Relaxed structures from a DFT study of Cr on Si's site in Si2N2O (Cmc21)

They can include metastable forms and reference structures, such as a clean host or a free molecule. Learned potentials proposed many of the starting structures, and made any amorphous part.

A periodic cell (CrN64O32Si63, charge -4, net moment 4 μB), relaxed in HSE06:
160
Lattice="4.4423 8.2515 -9.7118 -4.4423 -8.2515 -9.7118 -13.327 -2.7505 0" pbc="T T T"
N -1.938 -0.827 -18.63
O -0.059 0.418 -17.582
Si -12.077 -3.414 -17.095
Si -1.369 -0.727 -17.059
Si -10.46 -0.874 -17.012
Si -7.307 -0.824 -16.999
O -8.866 -1.134 -16.751
O -13.343 -4.287 -16.431
N -11.287 -2.101 -16.178
N -6.376 -2.061 -16.237
N -2.512 -2.055 -16.241
N -6.949 0.688 -16.244
N -2.11 0.63 -16.143
Si -7.342 -4.669 -14.562
Si -10.485 -4.638 -14.649
Si -11.761 -1.941 -14.574
Si -6 -1.929 -14.561
Si -2.855 -1.917 -14.605
Si -10.468 0.802 -14.573
Si -7.315 0.821 -14.571
Si -1.605 0.808 -14.563
O -8.907 -4.322 -14.34
O -4.439 -1.621 -14.286
O -8.89 1.122 -14.327
O -0.015 1.122 -14.335
N -10.822 -6.155 -13.83
N -11.387 -3.433 -13.793
N -6.407 -3.426 -13.807
N -2.477 -3.428 -13.805
N -10.854 -0.686 -13.796
N -6.932 -0.682 -13.812
N -1.968 -0.686 -13.767
N -6.394 2.063 -13.814
N -2.468 2.085 -13.764
Si -10.408 -6.31 -12.165
Si -7.236 -6.353 -12.105
Si -11.755 -3.589 -12.141
Si -6.03 -3.585 -12.128
Si -2.863 -3.589 -12.143
Si -10.468 -0.832 -12.138
Si -7.313 -0.828 -12.14
Si -1.578 -0.836 -12.123
Si -6.011 1.924 -12.136
Si -2.864 1.92 -12.119
Si -1.573 4.675 -12.132
Si 1.582 4.689 -12.134
O -8.85 -6.625 -11.916
O -13.329 -3.889 -11.864
O -4.444 -3.865 -11.918
O -8.888 -1.148 -11.912
O -4.438 1.579 -11.902
O -0.001 4.348 -11.918
N -15.28 -7.59 -11.391
N -11.323 -7.561 -11.39
N -10.842 -4.829 -11.383
N -6.949 -4.8 -11.376
N -11.379 -2.08 -11.375
N -6.388 -2.059 -11.381
N -2.48 -2.087 -11.363
N -10.844 0.667 -11.384
N -6.944 0.68 -11.389
N -1.954 0.673 -11.354
N -6.361 3.42 -11.397
N -2.488 3.429 -11.363
N 1.958 6.177 -11.396
Si -16.387 -10.131 -9.808
Si -14.896 -7.471 -9.711
Si -11.735 -7.415 -9.727
Si -10.443 -4.665 -9.719
Si -7.319 -4.714 -9.675
Si -11.754 -1.936 -9.707
Si -6.021 -1.926 -9.704
Si -2.865 -1.944 -9.701
Si -10.483 0.818 -9.706
Si -7.318 0.843 -9.711
Si -1.578 0.824 -9.69
Si -6.047 3.621 -9.7
Si -2.882 3.58 -9.695
Si -1.569 6.326 -9.714
Si 1.601 6.329 -9.69
Cr -5.414 -7.383 -9.615
O -13.313 -7.091 -9.521
O -8.903 -4.253 -9.525
O -4.438 -1.611 -9.475
O -8.9 1.123 -9.486
O -0.001 1.143 -9.462
O -4.447 3.879 -9.479
O -0.011 6.603 -9.519
N -15.242 -8.962 -8.965
N -11.37 -8.922 -8.96
N -10.818 -6.175 -8.955
N -11.41 -3.45 -8.958
N -2.478 -3.447 -8.955
N -10.813 -0.713 -8.962
N -6.93 -0.666 -8.958
N -6.398 2.078 -8.976
N 1.867 4.742 -8.978
N -6.961 4.839 -8.999
N -7.015 -6.123 -8.886
N -6.41 -3.407 -8.946
N -1.956 -0.685 -8.941
N -2.489 2.073 -8.939
N -1.968 4.827 -8.944
Si -10.455 -6.32 -7.279
Si -7.323 -6.347 -7.284
Si -11.768 -3.572 -7.283
Si -6.031 -3.6 -7.285
Si -2.867 -3.606 -7.288
Si -10.452 -0.817 -7.285
Si -7.298 -0.811 -7.283
Si -1.593 -0.823 -7.264
Si -2.896 1.931 -7.268
Si -6.05 2.007 -7.288
Si -1.565 4.674 -7.276
Si 1.576 4.724 -7.281
O -4.445 -3.888 -7.052
O -4.467 1.613 -7.068
O -13.342 -3.879 -7.036
O -8.875 -1.14 -7.047
O -0.006 4.331 -7.033
O -8.918 -6.597 -6.948
N -6.403 3.499 -6.583
N -15.269 -7.589 -6.532
N -10.86 -4.817 -6.53
N -6.924 -4.818 -6.48
N -11.375 -2.067 -6.54
N -6.387 -2.066 -6.529
N -2.495 -2.09 -6.535
N -10.833 0.685 -6.54
N -6.932 0.698 -6.541
N -1.975 0.682 -6.516
N -2.512 3.443 -6.528
Si -10.457 -4.68 -4.865
Si -11.753 -1.921 -4.862
Si -6.005 -1.923 -4.862
Si -2.848 -1.938 -4.855
Si -10.45 0.842 -4.874
Si -7.294 0.855 -4.872
Si -7.304 -4.682 -4.837
Si -1.588 0.825 -4.826
O 0 1.155 -4.656
O -8.886 -4.374 -4.603
O -4.429 -1.632 -4.626
O -8.872 1.126 -4.613
N -2.494 -3.452 -4.106
N -11.374 -3.438 -4.138
N -6.41 -3.413 -4.082
N -10.819 -0.675 -4.13
N -6.89 -0.655 -4.111
N -1.92 -0.713 -4.129
N -2.516 2.084 -4.117
Si -10.436 -0.841 -2.455
Si -11.729 -3.587 -2.448
Si -7.273 -0.802 -2.444
Si -1.536 -0.799 -2.409
O -13.287 -3.987 -2.282
O -8.844 -1.075 -2.236
N -1.807 0.716 -1.802
N -11.251 -2.122 -1.742
N -6.406 -2.073 -1.672

A periodic cell (CrN64O32Si63, charge -2, net moment 4 μB), relaxed in HSE06:
160
Lattice="4.4423 8.2515 -9.7118 -4.4423 -8.2515 -9.7118 -13.327 -2.7505 0" pbc="T T T"
N -1.956 -0.681 -18.669
Si -11.758 -3.568 -16.994
Si -10.438 -0.819 -16.997
Si -7.307 -0.834 -17.001
Si -1.581 -0.822 -16.997
O -13.333 -3.892 -16.769
O -8.88 -1.167 -16.732
N -11.397 -2.045 -16.262
N -6.391 -2.087 -16.235
N -2.493 -2.076 -16.243
N -6.906 0.653 -16.225
N -1.955 0.678 -16.243
Si -10.486 -4.686 -14.56
Si -7.335 -4.667 -14.554
Si -11.773 -1.909 -14.586
Si -6.02 -1.932 -14.563
Si -2.869 -1.928 -14.573
Si -10.431 0.828 -14.563
Si -7.291 0.819 -14.573
Si -1.586 0.836 -14.577
O -8.907 -4.343 -14.341
O -4.444 -1.631 -14.33
O -8.863 1.134 -14.304
O -0.018 1.184 -14.346
N -10.794 -6.246 -13.895
N -11.433 -3.421 -13.871
N -6.413 -3.427 -13.792
N -2.481 -3.428 -13.81
N -10.834 -0.676 -13.821
N -6.918 -0.683 -13.797
N -1.971 -0.67 -13.821
N -6.393 2.078 -13.812
N -2.514 2.07 -13.815
Si -10.483 -6.338 -12.182
Si -11.772 -3.581 -12.17
Si -7.339 -6.307 -12.104
Si -6.022 -3.585 -12.119
Si -2.864 -3.581 -12.137
Si -10.461 -0.841 -12.14
Si -7.302 -0.838 -12.129
Si -1.596 -0.813 -12.149
Si -6.038 1.932 -12.145
Si -2.894 1.924 -12.147
Si -1.565 4.657 -12.145
Si 1.587 4.674 -12.145
O -8.896 -6.685 -11.945
O -4.44 -3.908 -11.919
O -13.362 -3.821 -11.925
O -8.877 -1.154 -11.912
O -4.467 1.633 -11.899
O 0.013 4.346 -11.92
N -10.901 -4.853 -11.606
N -15.271 -7.572 -11.376
N -11.376 -7.608 -11.407
N -11.394 -2.06 -11.403
N -6.35 -2.062 -11.371
N -2.476 -2.08 -11.381
N -10.808 0.69 -11.393
N -6.936 0.677 -11.382
N -2.023 0.667 -11.379
N -6.418 3.429 -11.375
N -2.488 3.418 -11.382
N 1.942 6.188 -11.385
N -6.957 -4.8 -11.331
Cr -10.178 -4.603 -9.792
Si -16.183 -10.17 -9.707
Si -14.868 -7.411 -9.709
Si -11.703 -7.439 -9.71
Si -6.007 -7.421 -9.702
Si -11.818 -1.905 -9.713
Si -5.905 -1.909 -9.709
Si -2.806 -1.888 -9.703
Si -10.45 0.824 -9.712
Si -7.3 0.807 -9.708
Si -1.572 0.863 -9.726
Si -6.022 3.574 -9.71
Si -2.878 3.566 -9.712
Si -1.591 6.303 -9.714
Si 1.563 6.33 -9.712
Si -7.203 -4.605 -9.604
O -0.049 1.365 -9.607
O -13.302 -7.116 -9.488
O -4.429 -7.122 -9.472
O -4.357 -1.454 -9.498
O -8.871 1.133 -9.466
O -4.45 3.91 -9.493
O -0.013 6.627 -9.474
N -11.443 -9.011 -8.974
N -15.265 -8.92 -8.955
O -8.544 -4.07 -8.976
N -6.055 -3.452 -8.977
N -10.852 -0.657 -8.961
N -6.905 -0.707 -8.969
N -6.385 2.063 -8.957
N -6.929 4.823 -8.953
N -1.936 4.786 -8.955
N 1.96 4.829 -8.959
N -10.715 -6.359 -8.947
N -6.887 -6.179 -8.937
N -2.474 -3.411 -8.947
N -11.591 -3.325 -8.919
N -1.853 -0.661 -8.946
N -2.549 2.057 -8.948
Si -10.44 -6.331 -7.32
Si -7.312 -6.304 -7.282
Si -11.777 -3.556 -7.305
Si -5.917 -3.581 -7.273
Si -2.821 -3.558 -7.267
Si -7.312 -0.859 -7.307
Si -10.465 -0.848 -7.299
Si -1.535 -0.799 -7.256
Si -6.031 1.92 -7.278
Si -2.892 1.927 -7.272
Si -1.571 4.661 -7.28
Si 1.58 4.663 -7.289
O -8.883 -1.151 -7.067
O -4.46 1.605 -7.02
O 0.005 4.346 -7.046
O -8.861 -6.6 -6.945
O -13.334 -3.869 -6.876
O -4.364 -3.897 -6.919
N -6.955 0.657 -6.562
N -15.215 -7.553 -6.531
N -10.868 -4.829 -6.54
N -6.853 -4.821 -6.521
N -11.362 -2.061 -6.489
N -6.367 -2.08 -6.538
N -2.485 -2.041 -6.527
N -10.827 0.676 -6.531
N -1.96 0.704 -6.509
N -6.403 3.433 -6.538
N -2.503 3.431 -6.516
Si -10.466 -4.673 -4.891
Si -7.31 -4.673 -4.876
Si -6.014 -1.939 -4.862
Si -2.865 -1.914 -4.856
Si -10.455 0.82 -4.86
Si -7.311 0.795 -4.887
Si -11.754 -1.923 -4.845
Si -1.578 0.85 -4.836
O -8.885 -4.35 -4.653
O -4.441 -1.618 -4.611
O -8.881 1.126 -4.628
O -0.003 1.148 -4.589
N -11.369 -3.43 -4.089
N -6.388 -3.443 -4.101
N -2.468 -3.42 -4.103
N -10.847 -0.67 -4.083
N -6.954 -0.713 -4.119
N -1.967 -0.661 -4.089
N -2.49 2.095 -4.07
Si -11.761 -3.573 -2.428
Si -10.453 -0.827 -2.423
Si -7.312 -0.844 -2.436
Si -1.585 -0.809 -2.421
O -13.338 -3.881 -2.19
O -8.888 -1.177 -2.202
N -11.376 -2.069 -1.666
N -6.392 -2.097 -1.679
N -1.951 0.695 -1.66

A periodic cell (CrN64O32Si63, net moment 2 μB), relaxed in HSE06:
160
Lattice="4.4423 8.2515 -9.7118 -4.4423 -8.2515 -9.7118 -13.327 -2.7505 0" pbc="T T T"
N -1.951 -0.682 -18.669
Si -11.757 -3.575 -16.997
Si -10.45 -0.827 -16.997
Si -7.309 -0.832 -16.999
Si -1.575 -0.827 -16.997
O -13.33 -3.892 -16.757
O -8.88 -1.155 -16.757
N -11.38 -2.065 -16.245
N -6.386 -2.073 -16.243
N -2.494 -2.072 -16.242
N -6.931 0.671 -16.232
N -1.954 0.68 -16.242
Si -10.461 -4.677 -14.571
Si -7.318 -4.671 -14.567
Si -11.759 -1.918 -14.575
Si -6.012 -1.924 -14.571
Si -2.868 -1.922 -14.571
Si -10.45 0.826 -14.566
Si -7.309 0.823 -14.563
Si -1.576 0.831 -14.572
O -8.89 -4.348 -14.329
O -4.44 -1.61 -14.329
O -8.879 1.141 -14.316
O -0.004 1.155 -14.335
N -10.818 -6.2 -13.834
N -11.39 -3.428 -13.827
N -6.391 -3.43 -13.814
N -2.482 -3.425 -13.813
N -10.833 -0.681 -13.812
N -6.929 -0.683 -13.808
N -1.954 -0.675 -13.816
N -6.393 2.074 -13.813
N -2.5 2.073 -13.817
Si -10.459 -6.348 -12.158
Si -11.767 -3.57 -12.156
Si -7.308 -6.327 -12.136
Si -5.998 -3.574 -12.148
Si -2.855 -3.576 -12.142
Si -10.449 -0.831 -12.141
Si -7.305 -0.834 -12.137
Si -1.582 -0.819 -12.144
Si -6.023 1.925 -12.141
Si -2.88 1.926 -12.146
Si -1.57 4.665 -12.143
Si 1.575 4.669 -12.142
O -8.882 -6.633 -11.892
O -13.337 -3.867 -11.905
O -4.427 -3.891 -11.911
O -8.878 -1.155 -11.903
O -4.451 1.612 -11.905
O 0.003 4.345 -11.906
N -15.272 -7.573 -11.382
N -11.375 -7.589 -11.394
N -10.865 -4.841 -11.45
N -6.898 -4.826 -11.383
N -11.37 -2.074 -11.379
N -6.373 -2.071 -11.382
N -2.477 -2.074 -11.381
N -10.827 0.677 -11.384
N -6.936 0.676 -11.384
N -1.975 0.678 -11.384
N -6.4 3.429 -11.382
N -2.495 3.427 -11.385
N 1.948 6.177 -11.385
Si -16.193 -10.175 -9.712
Si -14.9 -7.423 -9.711
Si -11.758 -7.438 -9.724
Si -6.008 -7.433 -9.714
Si -7.204 -4.658 -9.705
Cr -10.393 -4.605 -9.701
Si -11.793 -1.884 -9.719
Si -5.97 -1.909 -9.715
Si -2.845 -1.912 -9.71
Si -10.452 0.83 -9.711
Si -7.307 0.82 -9.712
Si -1.589 0.842 -9.717
Si -6.019 3.577 -9.713
Si -2.879 3.578 -9.714
Si -1.574 6.32 -9.716
Si 1.571 6.326 -9.714
O -13.327 -7.108 -9.481
O -4.438 -7.11 -9.476
O -4.407 -1.542 -9.486
O -8.879 1.138 -9.468
O -0.029 1.233 -9.515
O -4.449 3.908 -9.48
O -0.002 6.642 -9.475
O -8.738 -4.214 -9.412
N -15.275 -8.929 -8.955
N -11.386 -8.946 -8.962
N -6.914 -6.18 -8.956
N -6.261 -3.433 -8.96
N -2.494 -3.426 -8.952
N -10.84 -0.672 -8.953
N -6.926 -0.691 -8.961
N -1.912 -0.675 -8.953
N -6.389 2.067 -8.958
N -2.524 2.068 -8.955
N -6.938 4.82 -8.956
N -1.947 4.813 -8.958
N 1.953 4.822 -8.956
N -10.834 -6.22 -8.948
N -11.491 -3.382 -8.927
Si -10.461 -6.331 -7.278
Si -7.309 -6.321 -7.287
Si -11.787 -3.57 -7.252
Si -5.976 -3.578 -7.273
Si -2.855 -3.576 -7.276
Si -10.458 -0.83 -7.283
Si -7.311 -0.838 -7.292
Si -1.578 -0.818 -7.272
Si -6.022 1.921 -7.284
Si -2.884 1.927 -7.28
Si -1.571 4.669 -7.286
Si 1.574 4.671 -7.285
O -8.885 -1.158 -7.056
O -8.882 -6.63 -7.045
O -13.347 -3.897 -6.971
O -4.416 -3.911 -6.991
O -4.452 1.605 -7.031
O 0.002 4.349 -7.047
N -15.252 -7.568 -6.529
N -10.843 -4.818 -6.53
N -6.923 -4.815 -6.535
N -11.382 -2.063 -6.513
N -6.38 -2.072 -6.531
N -2.503 -2.063 -6.528
N -10.828 0.68 -6.528
N -6.945 0.673 -6.539
N -1.957 0.689 -6.524
N -6.398 3.43 -6.531
N -2.499 3.433 -6.527
Si -10.459 -4.67 -4.858
Si -7.312 -4.672 -4.865
Si -6.013 -1.928 -4.857
Si -2.872 -1.923 -4.854
Si -10.453 0.829 -4.856
Si -7.313 0.817 -4.867
Si -1.577 0.832 -4.853
Si -11.758 -1.916 -4.845
O -8.885 -4.351 -4.63
O -4.443 -1.607 -4.608
O -8.881 1.143 -4.616
O -0.005 1.15 -4.607
N -11.378 -3.427 -4.097
N -6.39 -3.434 -4.103
N -2.488 -3.431 -4.101
N -10.835 -0.674 -4.094
N -6.941 -0.69 -4.108
N -1.953 -0.678 -4.1
N -2.5 2.074 -4.097
Si -11.758 -3.578 -2.427
Si -10.456 -0.829 -2.426
Si -7.314 -0.841 -2.436
Si -1.575 -0.83 -2.43
O -13.33 -3.896 -2.19
O -8.885 -1.157 -2.191
N -11.378 -2.072 -1.671
N -6.389 -2.08 -1.676
N -1.951 0.675 -1.671

A periodic cell (CrN64O32Si63, charge +1, net moment 1 μB), relaxed in HSE06:
160
Lattice="4.4423 8.2515 -9.7118 -4.4423 -8.2515 -9.7118 -13.327 -2.7505 0" pbc="T T T"
N -1.949 -0.684 -18.667
Si -11.756 -3.58 -16.998
Si -10.455 -0.827 -16.998
Si -7.311 -0.832 -16.995
Si -1.572 -0.831 -16.996
O -13.327 -3.895 -16.752
O -8.881 -1.144 -16.764
N -11.373 -2.073 -16.242
N -6.384 -2.068 -16.245
N -2.496 -2.071 -16.241
N -6.936 0.682 -16.241
N -1.949 0.679 -16.239
Si -10.452 -4.676 -14.574
Si -7.312 -4.672 -14.569
Si -11.751 -1.915 -14.577
Si -6.01 -1.92 -14.572
Si -2.87 -1.922 -14.57
Si -10.456 0.831 -14.57
Si -7.315 0.828 -14.562
Si -1.57 0.827 -14.568
O -8.885 -4.358 -14.315
O -4.44 -1.6 -14.327
O 0.004 1.14 -14.324
O -8.884 1.15 -14.327
N -10.831 -6.188 -13.815
N -11.371 -3.428 -13.813
N -6.39 -3.427 -13.818
N -2.491 -3.427 -13.813
N -10.83 -0.679 -13.813
N -6.936 -0.679 -13.815
N -1.944 -0.681 -13.812
N -6.389 2.072 -13.815
N -2.492 2.071 -13.816
Si -10.439 -6.385 -12.165
Si -6.001 -3.568 -12.152
Si -11.784 -3.542 -12.163
Si -7.291 -6.33 -12.142
Si -2.865 -3.577 -12.143
Si -10.444 -0.82 -12.146
Si -7.308 -0.829 -12.141
Si -1.583 -0.829 -12.141
Si -6.015 1.921 -12.139
Si -2.875 1.923 -12.145
Si -1.57 4.666 -12.142
Si 1.571 4.671 -12.141
O -8.874 -6.624 -11.882
O -13.328 -3.903 -11.889
O -4.436 -3.892 -11.905
O -8.88 -1.157 -11.901
O -4.444 1.601 -11.906
O 0.001 4.348 -11.898
N -15.282 -7.574 -11.383
N -11.383 -7.582 -11.389
N -10.855 -4.843 -11.391
N -6.906 -4.823 -11.39
N -11.369 -2.072 -11.38
N -6.384 -2.07 -11.385
N -2.486 -2.075 -11.381
N -10.834 0.675 -11.382
N -6.939 0.678 -11.386
N -1.957 0.677 -11.387
N -6.392 3.427 -11.385
N -2.496 3.428 -11.385
N 1.948 6.177 -11.384
Si -16.196 -10.181 -9.712
Si -11.805 -7.46 -9.733
Si -14.928 -7.426 -9.711
Si -6.005 -7.438 -9.716
Si -7.217 -4.672 -9.718
Cr -10.455 -4.64 -9.705
Si -11.792 -1.872 -9.726
Si -5.996 -1.908 -9.717
Si -2.866 -1.919 -9.712
Si -10.453 0.832 -9.712
Si -7.311 0.826 -9.713
Si -1.598 0.833 -9.715
Si -6.016 3.576 -9.714
Si -2.878 3.58 -9.715
Si -1.567 6.321 -9.717
Si 1.572 6.325 -9.713
O -13.35 -7.097 -9.475
O -4.439 -7.109 -9.473
O -8.808 -4.279 -9.494
O -4.431 -1.569 -9.481
O -8.883 1.14 -9.468
O -0.026 1.183 -9.492
O -4.447 3.907 -9.475
O 0 6.651 -9.474
N -15.28 -8.934 -8.956
N -11.376 -8.929 -8.96
N -10.882 -6.182 -8.958
N -6.917 -6.181 -8.961
N -6.334 -3.426 -8.955
N -2.509 -3.429 -8.952
N -10.837 -0.682 -8.953
N -6.936 -0.684 -8.958
N -1.936 -0.68 -8.956
N -6.389 2.068 -8.957
N -2.514 2.071 -8.956
N -6.938 4.817 -8.956
N -1.951 4.821 -8.958
N 1.946 4.818 -8.956
N -11.447 -3.401 -8.933
Si -10.45 -6.332 -7.257
Si -7.295 -6.326 -7.289
Si -5.999 -3.575 -7.273
Si -2.87 -3.579 -7.277
Si -10.456 -0.823 -7.278
Si -7.313 -0.831 -7.288
Si -1.585 -0.824 -7.28
Si -6.017 1.92 -7.286
Si -2.879 1.926 -7.282
Si -1.572 4.672 -7.286
Si 1.57 4.674 -7.283
Si -11.776 -3.57 -7.229
O -8.88 -6.645 -7.095
O -8.887 -1.156 -7.051
O -13.338 -3.909 -7.028
O -4.436 -3.906 -7.014
O -4.448 1.601 -7.031
O -0.001 4.35 -7.045
N -15.268 -7.571 -6.53
N -10.826 -4.817 -6.529
N -6.937 -4.818 -6.534
N -11.38 -2.063 -6.516
N -6.389 -2.07 -6.528
N -2.5 -2.069 -6.527
N -10.832 0.681 -6.526
N -6.943 0.677 -6.532
N -1.949 0.684 -6.529
N -6.394 3.427 -6.526
N -2.5 3.434 -6.529
Si -7.308 -4.673 -4.859
Si -6.011 -1.924 -4.857
Si -2.873 -1.922 -4.854
Si -10.457 0.831 -4.855
Si -7.321 0.821 -4.865
Si -1.572 0.827 -4.857
Si -10.451 -4.67 -4.844
Si -11.757 -1.914 -4.841
O -8.881 -4.353 -4.622
O -4.443 -1.599 -4.61
O -0.002 1.15 -4.612
O -8.885 1.151 -4.612
N -11.38 -3.429 -4.1
N -6.388 -3.431 -4.102
N -2.495 -3.431 -4.1
N -10.83 -0.676 -4.095
N -6.939 -0.682 -4.103
N -1.948 -0.68 -4.102
N -2.495 2.071 -4.101
Si -11.757 -3.582 -2.426
Si -10.462 -0.829 -2.424
Si -7.32 -0.848 -2.439
Si -1.571 -0.835 -2.432
O -13.327 -3.903 -2.19
O -8.888 -1.146 -2.179
N -11.38 -2.075 -1.672
N -6.39 -2.075 -1.675
N -1.947 0.672 -1.673

A periodic cell (CrN64O32Si63, charge +1, net moment 1 μB), relaxed in HSE06:
160
Lattice="4.4423 8.2515 -9.7118 -4.4423 -8.2515 -9.7118 -13.327 -2.7505 0" pbc="T T T"
N -1.947 -0.682 -18.668
Si -11.754 -3.579 -16.998
Si -10.453 -0.826 -16.999
Si -7.308 -0.831 -16.996
Si -1.57 -0.83 -16.996
O -13.325 -3.894 -16.752
O -8.879 -1.143 -16.765
N -11.371 -2.071 -16.242
N -6.382 -2.066 -16.245
N -2.493 -2.07 -16.241
N -6.934 0.683 -16.241
N -1.947 0.68 -16.24
Si -10.45 -4.675 -14.575
Si -7.309 -4.671 -14.57
Si -11.749 -1.914 -14.577
Si -6.008 -1.918 -14.573
Si -2.867 -1.921 -14.571
Si -10.454 0.833 -14.571
Si -7.313 0.829 -14.563
Si -1.568 0.828 -14.569
O -8.883 -4.357 -14.316
O -4.438 -1.599 -14.328
O 0.007 1.141 -14.324
O -8.882 1.151 -14.328
N -10.828 -6.187 -13.815
N -11.369 -3.427 -13.813
N -6.388 -3.426 -13.818
N -2.489 -3.426 -13.813
N -10.827 -0.678 -13.814
N -6.933 -0.678 -13.815
N -1.942 -0.68 -13.813
N -6.387 2.073 -13.815
N -2.49 2.072 -13.816
Si -10.437 -6.384 -12.165
Si -5.999 -3.567 -12.153
Si -11.782 -3.541 -12.163
Si -7.289 -6.328 -12.143
Si -2.863 -3.576 -12.144
Si -10.442 -0.819 -12.147
Si -7.306 -0.828 -12.142
Si -1.581 -0.827 -12.141
Si -6.013 1.922 -12.14
Si -2.872 1.925 -12.146
Si -1.568 4.667 -12.143
Si 1.573 4.672 -12.142
O -8.872 -6.623 -11.883
O -13.326 -3.901 -11.889
O -4.433 -3.891 -11.906
O -8.878 -1.156 -11.901
O -4.442 1.602 -11.907
O 0.003 4.349 -11.899
N -15.28 -7.573 -11.383
N -11.381 -7.581 -11.389
N -10.853 -4.842 -11.392
N -6.904 -4.822 -11.391
N -11.367 -2.071 -11.381
N -6.382 -2.069 -11.386
N -2.483 -2.074 -11.381
N -10.831 0.676 -11.382
N -6.936 0.68 -11.386
N -1.955 0.678 -11.388
N -6.39 3.428 -11.386
N -2.494 3.429 -11.386
N 1.95 6.178 -11.385
Si -16.194 -10.18 -9.713
Si -11.803 -7.458 -9.733
Si -14.926 -7.425 -9.712
Si -6.003 -7.437 -9.717
Si -7.215 -4.671 -9.719
Cr -10.453 -4.639 -9.705
Si -11.79 -1.871 -9.727
Si -5.994 -1.907 -9.717
Si -2.864 -1.918 -9.712
Si -10.451 0.833 -9.712
Si -7.308 0.827 -9.714
Si -1.596 0.834 -9.715
Si -6.013 3.577 -9.714
Si -2.876 3.581 -9.716
Si -1.565 6.322 -9.718
Si 1.574 6.326 -9.714
O -13.347 -7.096 -9.476
O -4.437 -7.107 -9.474
O -8.806 -4.277 -9.495
O -4.428 -1.568 -9.481
O -8.881 1.141 -9.468
O -0.024 1.185 -9.494
O -4.445 3.908 -9.476
O 0.002 6.651 -9.474
N -15.278 -8.933 -8.956
N -11.373 -8.928 -8.961
N -10.88 -6.181 -8.959
N -6.915 -6.18 -8.962
N -6.332 -3.424 -8.955
N -2.507 -3.428 -8.953
N -10.835 -0.681 -8.954
N -6.934 -0.683 -8.959
N -1.934 -0.679 -8.956
N -6.386 2.069 -8.958
N -2.512 2.072 -8.956
N -6.936 4.818 -8.956
N -1.949 4.822 -8.958
N 1.949 4.819 -8.957
N -11.445 -3.4 -8.934
Si -10.448 -6.331 -7.257
Si -7.293 -6.325 -7.29
Si -5.996 -3.574 -7.274
Si -2.868 -3.577 -7.278
Si -10.454 -0.822 -7.279
Si -7.311 -0.83 -7.289
Si -1.583 -0.823 -7.28
Si -6.015 1.921 -7.287
Si -2.877 1.927 -7.282
Si -1.57 4.673 -7.287
Si 1.572 4.675 -7.284
Si -11.774 -3.568 -7.23
O -8.877 -6.644 -7.095
O -8.884 -1.155 -7.052
O -13.336 -3.907 -7.028
O -4.434 -3.905 -7.014
O -4.446 1.603 -7.032
O 0.001 4.351 -7.046
N -15.266 -7.57 -6.53
N -10.824 -4.816 -6.53
N -6.935 -4.817 -6.535
N -11.378 -2.062 -6.516
N -6.386 -2.069 -6.529
N -2.498 -2.068 -6.527
N -10.83 0.682 -6.527
N -6.94 0.678 -6.533
N -1.947 0.686 -6.53
N -6.392 3.428 -6.527
N -2.498 3.435 -6.529
Si -7.306 -4.672 -4.859
Si -6.009 -1.923 -4.858
Si -2.871 -1.921 -4.855
Si -10.455 0.833 -4.855
Si -7.319 0.822 -4.866
Si -1.57 0.828 -4.858
Si -10.449 -4.669 -4.844
Si -11.754 -1.913 -4.841
O -8.878 -4.351 -4.623
O -4.441 -1.597 -4.611
O -8.883 1.152 -4.613
O 0 1.151 -4.613
N -11.377 -3.428 -4.1
N -6.386 -3.43 -4.102
N -2.493 -3.43 -4.101
N -10.828 -0.674 -4.096
N -6.937 -0.681 -4.103
N -1.946 -0.679 -4.102
N -2.493 2.072 -4.102
Si -11.755 -3.581 -2.427
Si -10.459 -0.828 -2.424
Si -7.318 -0.847 -2.439
Si -1.569 -0.834 -2.433
O -13.325 -3.902 -2.19
O -8.886 -1.145 -2.18
N -11.378 -2.073 -1.673
N -6.388 -2.074 -1.676
N -1.945 0.674 -1.674
